{"formula": "PtAu7", "sg": "#225", "xc": "HSE12s", "average DOS within approximately ±0.4 eV of the Fermi level [states/eV per atom]": 0.207}
{"formula": "La2GeMoO8", "sg": "#82", "case": "aluminum-on-germanium substitution, on 1 of 5 sublattice sites", "xc": "r2SCAN meta-GGA", "total spin magnetic moment of the cell [μ_B]": 1, "maximum local spin moment [μ_B]": 0.194}
{"formula": "La8SiGe5", "sg": "#82", "case": "neutral interstitial hydrogen, 28-atom supercell, elemental reference states", "xc": "PET-OMat-S (machine-learned potential)", "E_form [eV]": -0.32}
{"formula": "Sc2MnRh3", "sg": "#65", "case": "(100) slab, slab thickness = 8.7 Å", "xc": "DFT-LDA", "average DOS within approximately ±0.2 eV of the Fermi level [states/eV per atom]": 0.609, "spin polarization near the Fermi level [%]": -12.52, "maximum local spin moment [μ_B]": 4.025}
{"formula": "Co2Al5", "sg": "#194", "xc": "DFT-LDA", "average DOS within approximately ±0.4 eV of the Fermi level [states/eV per atom]": 0.281}
{"formula": "Mg2CdZn5O8", "sg": "P3m1", "case": "neutral Cd-on-Zn antisite (site 3 of 5), 64-atom cell, from the pure elements", "xc": "r²SCAN+D3(BJ)-ATM", "E_form [eV]": 1.13}
{"formula": "Na4MoN2O2", "sg": "#2", "case": "chlorine-on-oxygen substitution (4-fold site), on 1 of 8 sublattice sites", "xc": "r²SCAN+D3(BJ)-ATM", "remark": "doubtful: it includes the strain energy of another functional's geometry", "ΔE_sub [eV]": 2.54}
{"formula": "ZrVMoGe2", "sg": "#26", "xc": "DFT (PBEsol)", "V/N [Å³/atom]": 15.9}
{"formula": "Mg15Si", "sg": "#187", "case": "neutral interstitial nitrogen, 48-atom simulation cell, Si-rich chemical potentials", "xc": "HSE06 hybrid DFT", "remark": "doubtful: it includes the strain energy of another functional's geometry", "E_form [eV]": -1.13}
{"formula": "MgV2O2F8", "case": "two-dimensional structure", "xc": "r²SCAN+D3(BJ)-ATM", "theoretical largest energy gap near the Fermi level [eV]": 3.835, "theoretical ε(lowest unoccupied) − ε(highest occupied) [eV]": 3.835}
{"formula": "Pd5SnSe2", "case": "neutral selenium vacancy in a sheet, 32-atom supercell, elemental reference states", "xc": "PET-MAD-S 1.6 (machine-learned potential)", "E_form [eV]": 1.71}
{"formula": "CuAlI4", "sg": "#82", "xc": "HSE06 hybrid DFT", "theoretical largest energy gap near the Fermi level [eV]": 3.996, "theoretical ε(lowest unoccupied) − ε(highest occupied) [eV]": 3.996}
{"formula": "Ga4Al3P3Sb4", "sg": "Cm", "xc": "HSE06 hybrid DFT", "theoretical largest energy gap near the Fermi level [eV]": 0.209, "theoretical ε(lowest unoccupied) − ε(highest occupied) [eV]": 0.209}
{"formula": "AlBiS2", "sg": "#166", "case": "(11-20) slab, slab thickness = 5.2 Å", "xc": "r²SCAN+SOC", "electron affinity χ [eV]": 4.75}
{"formula": "LaNiSi2", "sg": "R-3m", "xc": "TM", "average DOS within approximately ±0.2 eV of the Fermi level [states/eV per atom]": 0.400, "average vF [10⁵ m/s]": 5.417}
{"formula": "AuAg2S2", "sg": "#139", "case": "nitrogen-on-sulfur substitution, on 1 of 10 sublattice sites", "xc": "r²SCAN+D3(BJ)", "ΔE_sub [eV]": 3.41}
{"formula": "LaCo2", "sg": "#191", "case": "(11-20) slab, slab thickness = 9.7 Å", "xc": "HISS", "remark": "doubtful: the cells may be in different spin or electronic states, so their differences needn't come from the stated change", "average DOS within approximately ±0.2 eV of the Fermi level [states/eV per atom]": 0.382, "spin polarization near the Fermi level [%]": -23.66, "maximum local spin moment [μ_B]": 1.934}
{"formula": "Sc2Mn2Fe3CoC2", "sg": "#69", "xc": "DFT (PBEsol)", "net spin moment [μB/atom]": 0.40}
{"formula": "WRuGe2", "sg": "#225", "case": "neutral tungsten-on-germanium antisite defect, simulation box of 32 atoms", "xc": "r²SCAN+SOC", "average DOS within approximately ±0.4 eV of the Fermi level [states/eV per atom]": 0.907}
{"formula": "LuScB2O6", "sg": "#148", "xc": "PET-OMat-S (machine-learned potential)", "ΔH_mix relative to LuBO3 (R-3c) and ScBO3 (R-3c) [meV per atom]": -1.279}
{"formula": "CaGaI3", "sg": "#12", "case": "(110) slab, slab thickness = 12.9 Å", "xc": "r2SCAN meta-GGA", "electron affinity χ [eV]": 2.62}
{"formula": "SrCuGe", "sg": "I41md", "xc": "r²SCAN+D3(BJ)-ATM", "average DOS within approximately ±0.2 eV of the Fermi level [states/eV per atom]": 0.435}
{"formula": "TaAg", "sg": "#221", "xc": "DFT (PBEsol)", "V/N [Å³/atom]": 17.2}
{"formula": "Ti2TaNi2Al5", "sg": "#127", "xc": "BEEF-vdW", "remark": "doubtful: it includes the strain energy of another functional's geometry", "heat of formation [eV per atom]": -0.41}
{"formula": "Mg6ZnIn2", "sg": "#189", "case": "(10-10) slab, slab thickness = 14.0 Å", "xc": "r2SCAN meta-GGA", "theoretical bandgap [eV]": 0.00}
{"formula": "CdZnO2", "sg": "#3", "case": "aluminum-on-zinc substitution (site 2 of 2), on 1 of 6 sublattice sites", "xc": "TM", "remark": "doubtful: it includes the strain energy of another functional's geometry", "ΔE_sub [eV]": -4.01}
{"formula": "Mo2CrIr5", "sg": "#38", "case": "neutral iridium vacancy (site 3 of 3), 32-atom supercell, elemental reference states", "xc": "MACE-MPA-0 (machine-learned potential)", "E_form [eV]": 3.01}
{"formula": "MoAl5", "sg": "#155", "xc": "HSE06 hybrid DFT", "average DOS within approximately ±0.4 eV of the Fermi level [states/eV per atom]": 0.236}
{"formula": "BaZn2AlSn", "sg": "I4mm", "case": "(100) surface, 9.2 Å film", "xc": "HSE06 hybrid DFT", "theoretical bandgap [eV]": 0.00}
{"formula": "α-quartz SiO2", "sg": "#154", "case": "(0001) slab, slab thickness = 5.5 Å", "xc": "r²SCAN+rVV10", "remark": "doubtful: it includes the strain energy of another functional's geometry", "γ_surf [J/m²]": 2.68, "measured": "SiO2 (quartz, P3121): mean surface energy 0.78 J/m² (powder)"}
{"formula": "zincblende InP", "case": "neutral phosphorus vacancy, simulation box of 32 atoms", "xc": "r²SCAN+D3(BJ)", "remark": "doubtful", "total spin magnetic moment of the cell [μ_B]": 0.294, "maximum local spin moment [μ_B]": 0.013}
{"formula": "BaNb2O6", "sg": "Pbam", "case": "(100) surface, 6.1 Å film", "xc": "HSEsol", "remark": "doubtful: it includes the strain energy of another functional's geometry", "γ_surf [J/m²]": 0.85}